Ba₃Cd₂Sb₄ [C2/m, #12] by r²SCAN+rVV10 → interband contribution to ε_2 at 0.5 eV 1.1, interband contribution to ε_2 at 0.75 eV 1.2, interband contribution to ε_2 at 1 eV 1.8, interband contribution to ε_2 at 1.25 eV 2.0, interband contribution to ε_2 at 1.5 eV 2.7, interband contribution to ε_2 at 2 eV 9.1
MgAu₈Sn₂ [Immm, #71] by DFT-r2SCAN → interband contribution to ε_2 at 3 eV 7.5, interband contribution to ε_2 at 5 eV 4.8
ScNi₂P₂ [P4/nmm, #129] by DFT-r2SCAN → interband contribution to ε_2 at 0.5 eV 41, interband contribution to ε_2 at 0.75 eV 47, interband contribution to ε_2 at 1 eV 38, interband contribution to ε_2 at 1.25 eV 26, interband contribution to ε_2 at 1.5 eV 19, interband contribution to ε_2 at 2 eV 24
Sr [P6₃/mmc, #194] by DFT-r2SCAN → interband contribution to ε_2 at 0.5 eV 37, interband contribution to ε_2 at 0.75 eV 41, interband contribution to ε_2 at 1 eV 24, interband contribution to ε_2 at 1.25 eV 17, interband contribution to ε_2 at 1.5 eV 14, interband contribution to ε_2 at 2 eV 7.0